Computed values

With r2SCAN+SOC, we obtain for a neutral vacant Sc site in AlAu4MgSc2 (R-3m) (32-atom cell, from the pure elements) (remark: doubtful: it includes the strain energy of another functional's geometry) an E_form of 2.78 eV.
Calculations on neutral interstitial Ca in AsCaMg2P (P3m1) (30-atom cell, from the pure elements) with HSE06 hybrid DFT (remark: doubtful: it includes the strain energy of another functional's geometry) yield an E_form of 2.60 eV.
With r2SCAN meta-GGA, we obtain for a neutral vacant Sb site in C2GaSbSc4 (P-6m2) (32-atom cell, from the pure elements) an E_form of 1.35 eV.
With PET-MAD-S 1.6+D3(BJ) (machine-learned potential), we obtain for a neutral vacant N site (site 3 of 5) in Al5InN5P (Cm) (36-atom cell, from the pure elements) an E_form of 4.34 eV.
Calculations on neutral Ti on the Hf site in Hf2Pt9Ti (P4/mmm) (24-atom cell, from the pure elements) with r2SCAN meta-GGA yield an E_form of 0.98 eV.
Calculations on a neutral vacant Al site (next to 5 Al, 8 Cu and 1 Ti) in Al5Cu7Ti (C2) (26-atom cell, from the pure elements) with HSE06 hybrid DFT (remark: doubtful: it includes the strain energy of another functional's geometry) yield an E_form of 2.28 eV.
Calculations on a neutral vacant Si site in Al4PtSi (P4/mmm) (24-atom cell, from the pure elements) with DFT-LDA (remark: doubtful: it includes the strain energy of another functional's geometry) yield an E_form of 1.06 eV.
With rVV10, we obtain for a neutral H interstitial in Hf3PtSe8 (C2/m) (36-atom cell, from the pure elements) an E_form of 0.72 eV.
Calculations on a neutral vacant C site (next to 5 Nb and 1 Ta) in C6Nb4TaTi (P1) (36-atom cell, from the pure elements) with r2SCAN meta-GGA yield an E_form of 0.29 eV.
Calculations on neutral Ba on the Y site in BaMn4P4Y (P4/mmm) (40-atom cell, from the pure elements) with DFT (PBEsol) yield an E_form of 2.67 eV.
With vdW-DF2, we obtain for neutral La on the Ga site in Cu3GaLa2 (Fmmm) (36-atom cell, from the pure elements) (remark: doubtful: it includes the strain energy of another functional's geometry) an E_form of 2.78 eV.
With r2SCAN+rVV10, we obtain for a neutral Ti vacancy in CuTiO3 (P-1) (30-atom cell, from the pure elements) (remark: doubtful: it includes the strain energy of another functional's geometry) an E_form of 12.60 eV.
Calculations on neutral Zn on the Al site (4-fold site) in Al3La2Pd4Zn (C222) (30-atom cell, from the pure elements) with PET-MAD-S 1.6 (machine-learned potential) (remark: doubtful) yield an E_form of 0.47 eV.
With DFT (PBEsol), we obtain for a neutral vacant N site (site 4 of 6) in AsB5Ga2N6 (Cm) (42-atom cell, from the pure elements) an E_form of 2.48 eV.
Calculations on neutral P on the Hf site in HfP4Zr3 (Pm-3m) (32-atom cell, from the pure elements) with HSE06 hybrid DFT (remark: doubtful: it includes the strain energy of another functional's geometry) yield an E_form of 4.41 eV.
Calculations on a neutral Sn vacancy (site 1 of 2) in CdSnSe2 (P-1) (24-atom cell, from the pure elements) with HSE06 hybrid DFT (remark: doubtful: it includes the strain energy of another functional's geometry) yield an E_form of 0.51 eV.